Computed values

Task: estimate the PET-OMAD-S (machine-learned potential) result for Hf5Ga2C3 (space group R-3m).
Answer: bulk elastic modulus 144 GPa